Computed values

r²SCAN gives the tetragonal Ca5Au3(110) surface (I4/mcm, No. 140) (terminated by Ca4Au2 over Au and, on the other side, terminated by Au over 2 Ca) a γ_avg of 0.75 J m-2 and a mean tensile surface stress averaged over in-plane directions of 0.2 N/m.
r²SCAN predicts that the (001) surface of HfNi2Si2 (I4/mmm) (ending in Hf over Si and, on the other side, ending in Si over 2 Ni) has a γ_avg of 2.28 J m-2 and a mean tensile surface stress averaged over in-plane directions of -0.6 N/m.
r²SCAN predicts that the hexagonal PuNi5(10-11) surface (P6/mmm, No. 191) (terminated by Ni over Ni and Ni and, on the other side, terminated by PuNi2 over Ni) has a γ_avg of 2.11 J m-2 and a mean tensile surface stress averaged over in-plane directions of 1.7 N/m.
r²SCAN predicts that the tetragonal Tm2MgGe2(100) surface (P4/mbm, No. 127) (terminated by Mg over Ge and, on the other side, terminated by Ge over Tm) has a γ_avg of 1.31 J m-2 and a mean tensile surface stress averaged over in-plane directions of 0.9 N/m.
r²SCAN gives the (100) surface of Ta4MoFe (P4/mmm) (ending in Ta2Mo over Ta2Fe and, on the other side, ending in Ta2Fe over Ta2Mo) a γ_avg of 3.17 J m-2 and a mean tensile surface stress averaged over in-plane directions of 2.2 N/m.
r2SCAN+rVV10 gives the monoclinic Ca2ScHfBi4(10-1) surface (P2/m, No. 10) (terminated by Bi over CaSc and, on the other side, terminated by Bi over CaHf) a γ_avg of 0.65 J m-2 and a mean tensile surface stress averaged over in-plane directions of 1.1 N/m.
r²SCAN gives the FeSi-type MnSi(111) surface (terminated by a half-occupied layer of Si over Mn and, on the other side, terminated by a half-occupied layer of Si over 3 Mn) a γ_avg of 2.07 J m-2 and a mean tensile surface stress averaged over in-plane directions of 0.8 N/m.
r²SCAN predicts that the tetragonal ordered ZnSn0.5Si0.5As2(001) surface (I-4, No. 82) (terminated by a half-occupied layer of As over ZnSi and, on the other side, terminated by a half-occupied layer of As over ZnSn) has a γ_avg of 0.88 J m-2, an energy of the lowest unoccupied surface state below the CBM of 0.22 eV and a mean tensile surface stress averaged over in-plane directions of 1.0 N/m.
r²SCAN predicts that the monoclinic AgZn2GaSe4(100) surface (Pm, No. 6) (terminated by a half-occupied layer of Ag over Se and, on the other side, terminated by a half-occupied layer of Ag over Zn) has a γ_avg of 0.36 J m-2 and a mean tensile surface stress averaged over in-plane directions of 0.5 N/m.
r²SCAN gives the cubic Gd4Ru6O19(211) surface (I23, No. 197) (terminated by O (out of 3 O) over O and, on the other side, terminated by O over RuO, 2 O (out of 3 O) and O) a γ_avg of 1.34 J m-2 and a mean tensile surface stress averaged over in-plane directions of 0.5 N/m.
r²SCAN gives the (100) surface of TiTaGe2Sb2 (P4mm) (ending in TiGeSb over TaGeSb and, on the other side, ending in TaGeSb over TiGeSb) a γ_avg of 1.44 J m-2 and a mean tensile surface stress averaged over in-plane directions of 1.3 N/m.
r²SCAN predicts that the orthorhombic MnSnSb2O8(001) surface (Cmmm, No. 65) (terminated by a half-occupied layer of SbO2 over SnO2 and, on the other side, terminated by a half-occupied layer of SbO2 over MnO2) has a γ_avg of 1.23 J m-2 and a mean tensile surface stress averaged over in-plane directions of 2.1 N/m.